First-principles data

[r2SCAN+rVV10] HfSiO₄ (101)/cubic C (100) interface: shortest interatomic distance across the interface = 1.23 Å